Compound, System, Theory, Remark, WF after adsorption [eV]
adsorbate-free CoSi2(111) cut to expose an intact Si-Co-Si sandwich layer, "reacted F2 (split into 2 × F (on Si)), coverage 0.91 per nm²", r2SCAN on r2SCAN+rVV10 geometries, other products may be lower, 5.45
bare Ir(111) surface, "intact adsorbed TaCl5, coverage 0.98 per nm²", r2SCAN on r2SCAN+rVV10 geometries, -, 5.66
bare W(110) surface, "adsorbed product of the step SiH4 → SiH3* + H*, coverage 0.88 per nm²", r2SCAN on r2SCAN+rVV10 geometries, the product may have lower forms, 4.75
"bare, unpassivated (100) TiN", "intact adsorbed benzaldehyde, coverage 0.86 per nm²", r2SCAN on r2SCAN+rVV10 geometries, -, 3.31
"Ru(0001)-p(2×2)-O (θ = 1/4, hcp sites)", "intact adsorbed AsH3, coverage 0.99 per nm²", r2SCAN on r2SCAN+rVV10 geometries, "at best metastable, as a reacted form is lower", 4.61
bare Cu(111), "intact adsorbed CN, coverage 1.14 per nm²", r2SCAN on r2SCAN+rVV10 geometries, -, 5.57
bare RuAl(110), "reacted ZnMe2 (split into CH3Zn (on Ru) and CH3 (on Al and Ru)), coverage 1.00 per nm²", r2SCAN on r2SCAN+rVV10 geometries, other products may be lower, 4.61
bare Rh(111) surface, "reacted GeCl4 (split into Ge (on Rh) and 4 × Cl (on Rh)), coverage 1.01 per nm²", r2SCAN on r2SCAN+rVV10 geometries, other products may be lower, 4.99
bare NiAl(110), "reacted SiH3Cl (split into SiH3 (on Ni) and Cl (on Al and Ni)), coverage 1.08 per nm²", r2SCAN on r2SCAN+rVV10 geometries, other products may be lower, 4.72
bare Mo(110) surface, "reacted Ta(NMe2)5 (split into C8H24N4Ta (on Mo) and C2H6N (on Mo)), coverage 0.89 per nm²", r2SCAN on r2SCAN+rVV10 geometries, other products may be lower, 3.04
bare C54-TiSi2(001), "intact adsorbed CoCp2, coverage 0.64 per nm²", r2SCAN on r2SCAN+rVV10 geometries, "the thin slab distorts; the surface is metastable, as it has a lower form; partly dissociated, with a bond stretched by over 18%", 3.72
clean (100) facet of the cubic polymorph of TaN (distorted structure), "reacted SiMe3(NHSiMe3) (split into C3H10NSi (on Ta) and C3H9Si (on Ta)), coverage 0.65 per nm²", r2SCAN on r2SCAN+rVV10 geometries, "the thin slab distorts; the surface is metastable, as it has a lower form; other products may be lower", 3.23
bare Co(0001) surface, "reacted MeSO3H (split into CH3O2S (on Co) and OH (on Co)), coverage 1.19 per nm²", r2SCAN on r2SCAN+rVV10 geometries, other products may be lower, 4.02
pristine NiSi(010) in the Pnma setting with b as the smallest lattice parameter, "intact adsorbed benzotriazole, coverage 0.89 per nm²", r2SCAN on r2SCAN+rVV10 geometries, "the thin slab distorts; the surface is metastable, as it has a lower form", 4.07
bare Al(111) surface, "intact adsorbed ZnEt2, coverage 0.91 per nm²", r2SCAN on r2SCAN+rVV10 geometries, "at best metastable, as a reacted form is lower", 4.08